K3Mo2O7I (P63/mmc) was studied in RPBE, where its hole effective mass (harmonic mean over directions) equals 5.997 m_e.
Within DFT (PBEsol), In1 O3 Sc1 (#8) is found to have a minimum optical phonon frequency ω_min at the Γ point (imaginary modes negative) of 65.45 1/cm, an average high-frequency dielectric constant of 4.762 and a direction-averaged n(0) of 2.182.
Within PET-OMAD-S+D3(BJ) (machine-learned potential), Mg5 S1 Se2 Te2 (#44) is found to have a minimum optical phonon frequency ω_min at the Γ point (imaginary modes negative) of 31.57 1/cm.
Within DFT (PBEsol), HfTi2VO8 (P-4m2) (+3.6% biaxial strain in the (001) plane) is found to have a magnetic moment per atom of 0.1 μ_B/atom.